DFT results

According to hybrid DFT (HSE06), C_N-O_N in boron nitride [F-43m] (charge +1, spin 1/2, about C1 symmetry, nucleus: B with 3 N at 1.53 to 1.54 Å and 1 C at 1.72 Å, 1.72 Å from the atom with the most spin) (remark: in a test radical the isotropic part was over 25% off the all-electron value) has an A(¹¹B) principal value (smallest in magnitude) of 5.28 MHz, a principal ¹¹B hyperfine coupling constant with the second-largest absolute value of 5.42 MHz, a boron-11 HFC principal value (largest in magnitude) of 53.0 MHz and a core contribution to A_iso(¹¹B) of -16.3 MHz.